Task: estimate the PBEsol+SOC result for MnGa$_{2}$ (space group P6/mmm, hexagonal).
Answer: magnetic moment per atom 0.00 μB per atom

Task: estimate the DFT (LDA) result for Li2Al2SiGe (space group P-4m2).
Answer: bulk modulus B$_{0}$ 66 GPa

Q: What does DFT-PBEsol give for B$_{2}$PSb (space group R3m, rhombohedral)?
A: The V/N is 14.6 Å3/atom.

Q: What does DFT (r2SCAN) give for Li3NbO4 (space group I4/mmm)?
A: The cell parameter a is 4.106 Å, the unit-cell edge length c is 8.455 Å, the crystallographic density D$_{x}$ is 4.142 g/cc, the ⟨d$_{NN}$⟩ is 2.002 Å, the shortest O–X distance (X in the first shell) is 1.910 Å and the maximum first-shell bond length around oxygen is 2.317 Å.

Task: estimate the DFT (r2SCAN) result for MgBeSn$_{2}$P$_{4}$ (space group I$\bar{4}$, tetragonal).
Answer: low-frequency dielectric constant 11.5

Q: What does DFT (r2SCAN) give for MgCdZnS$_{3}$ (space group Imm2, orthorhombic)?
A: The calculated direct band gap is 2.491 eV.

Task: estimate the rVV10 result for ZnBiI (space group Cmcm, orthorhombic) (-1.6% uniaxial strain parallel to [001]).
Answer: V/N 36.8 Å3/atom

Q: What does DFT-PBEsol give for VIrCo (space group P6$_{3}$/mmc, hexagonal)?
A: The density of states within about 0.2 eV of the Fermi energy is 0.711 states/eV per atom.

Q: What does SevenNet-l3i5 (machine-learned potential) give for Ca$_{2}$AuZn$_{6}$ (space group P$\bar{3}$m1, trigonal)?
A: The second-order elastic constant C$_{44}$ is 19.33 GPa, the Poisson's ratio (Hill) is 0.407, the speed of sound (longitudinal, polycrystalline) is 3.376 km/s, the aggregate shear-wave velocity V$_{S}$ is 1.336 km/s and the elastic-constant Debye temperature T$_{D}$ is 168.2 K.

Q: What does DFT (r2SCAN) give for Cd$_{4}$S$_{2}$SeTe (space group R3m, rhombohedral) (+0.75% uniaxial strain parallel to [1$\bar{1}$00])?
A: The ΔE vs. the undeformed cell is 0.233 meV atom⁻¹ and the uniaxial stress (tension positive) is 0.347 GPa.

Task: estimate the hybrid DFT (HSE06) result for CsGdS$_{2}$ (space group P6$_{3}$/mmc, hexagonal).
Answer: calculated band-gap energy 2.91 eV

Q: What does DFT-PBEsol give for MgZn2Se3 (space group I-4m2) (-2% biaxial strain in the (001) plane)?
A: The V/N is 23.2 Å3/atom.

Q: What does SevenNet-0 (machine-learned potential) give for Nb$_{2}$AlC (space group R3m, rhombohedral)?
A: The E$_{form}$ is -0.55 eV atom⁻¹.

Q: What does hybrid DFT (HSE06) give for Hf$_{5}$C$_{2}$Ge$_{2}$Sn (space group R3m, rhombohedral)?
A: The calculated band-gap energy is 0.00 eV.

Task: estimate the DFT-PBEsol result for Mg3Cu2Zn (space group Cmmm).
Answer: E$_{form}$ -0.06 eV atom⁻¹

Task: estimate the DFT (r2SCAN) result for LuCoF6 (space group R-3) (remark: doubtful: the run may have ended in a false, metastable or unconverged electronic or spin state).
Answer: density of states within about 0.2 eV of the Fermi energy 0.671 states/eV per atom and DOS spin polarization near E$_{F}$ -100 %